O-precovered Rh(111) (9.9 O per nm²) with adsorbed N₂, surface cell area 1.01 nm² by rev-vdW-DF2 (remark: the search may have missed a lower arrangement of the layer) → adsorbate N–N bond length 1.10 Å